Formula & Space group & Method & Result \\
\hline
Zr3Au4Ga2 & C2/m & r2SCAN meta-GGA & mean Bader charge (Zr) 1.51 e; mean Bader charge (Au) -1.16 e; mean Bader charge (Ga) 0.05 e \\
Ni3Ga2Al & P4/mmm & r2SCAN meta-GGA & mean Bader charge (Ni) -0.84 e; mean Bader charge (Ga) 0.31 e; mean Bader charge (Al) 1.89 e \\
hafnium digermanide & P6_222 & r2SCAN meta-GGA & mean Bader charge (Hf) 1.43 e; mean Bader charge (Ge) -0.71 e \\
Na2HgO2 & I4/mmm & r2SCAN meta-GGA & mean Bader charge (Na) 0.87 e; mean Bader charge (Hg) 0.67 e; mean Bader charge (O) -1.20 e \\
HfPt2Zn2 & Fddd & r2SCAN meta-GGA & mean Bader charge (Hf) 1.88 e; mean Bader charge (Pt) -1.26 e; mean Bader charge (Zn) 0.32 e \\
Y3RuBr3 & P2_1/m & r2SCAN+rVV10 & mean Bader charge (Y) 1.61 e; mean Bader charge (Ru) -2.41 e; mean Bader charge (Br) -0.81 e \\
VS2 & R-3m & r2SCAN+rVV10 & mean Bader charge (V) 1.58 e; mean Bader charge (S) -0.79 e \\
VMnIr6 & P4/mmm & r2SCAN meta-GGA & mean Bader charge (V) 1.41 e; mean Bader charge (Mn) 1.03 e; mean Bader charge (Ir) -0.41 e \\
Y6Ge2BiTe3 & C2/m & r2SCAN+rVV10 & mean Bader charge (Y) 1.72 e; mean Bader charge (Ge) -2.16 e; mean Bader charge (Bi) -1.71 e; mean Bader charge (Te) -1.43 e \\
La5In3S & P-1 & r2SCAN meta-GGA & mean Bader charge (La) 1.22 e; mean Bader charge (In) -1.56 e; mean Bader charge (S) -1.44 e \\
Ag7Au2 & P-31m & r2SCAN meta-GGA & mean Bader charge (Ag) 0.08 e; mean Bader charge (Au) -0.27 e \\
YScSb2 & Pmmn & r2SCAN+rVV10 & mean Bader charge (Y) 1.72 e; mean Bader charge (Sc) 1.60 e; mean Bader charge (Sb) -1.66 e \\
Na2BiF6 & P4_2/mnm & r2SCAN meta-GGA & mean Bader charge (Na) 0.91 e; mean Bader charge (Bi) 2.55 e; mean Bader charge (F) -0.73 e \\
HfCr2Ga4 & I4/mmm & r2SCAN meta-GGA & mean Bader charge (Hf) 1.37 e; mean Bader charge (Cr) 0.49 e; mean Bader charge (Ga) -0.59 e \\
Ba6Sr2NiRh & Fm-3m & r2SCAN meta-GGA & mean Bader charge (Ba) 0.80 e; mean Bader charge (Sr) -0.71 e; mean Bader charge (Ni) -1.48 e; mean Bader charge (Rh) -1.89 e \\
ScHfPTe & R3m & r2SCAN meta-GGA & mean Bader charge (Sc) 1.53 e; mean Bader charge (Hf) 1.71 e; mean Bader charge (P) -2.02 e; mean Bader charge (Te) -1.22 e \\